Sb2Te3 in R-3m, neutral Sb vacancy, 35-atom cell, Te-rich by LDA (remark: doubtful: it includes the strain energy of another functional's geometry) → formation energy E_f 1.1 eV
C2Si3 in R-3m, #166, neutral Va_C (site 2 of 2), 40-atom cell, Si-rich by PBE → formation energy E_f 3.3 eV
GeI2Y2 in R-3m, #166, neutral Va_Ge, 35-atom cell, from the pure elements by PBE+D3(BJ) (remark: doubtful) → formation energy E_f 2.5 eV
GeSi3O8 in C2, neutral O interstitial, 24-atom cell, from the pure elements by PBEsol (remark: doubtful: it includes the strain energy of another functional's geometry) → formation energy E_f 1.7 eV
Mo3S8W in Pmm2, #25, neutral Va_Mo (site 1 of 3), 24-atom cell, from the pure elements by PBE+D3(BJ) → formation energy E_f 6.9 eV
Pt3S2Se4 in P-3m1, #164, neutral H_i, 36-atom cell, from the pure elements by PBE+D3(BJ) → formation energy E_f 0.6 eV
BiFe6Ga in P-6m2, #187, neutral Va_Fe (site 1 of 2), 24-atom cell, from the pure elements by PBEsol → formation energy E_f 0.7 eV
niobium monophosphide (NbP) in P-6m2, #187, neutral Nb_i, 36-atom cell, P-rich by SevenNet-l3i5 (machine-learned potential) → formation energy E_f 7.4 eV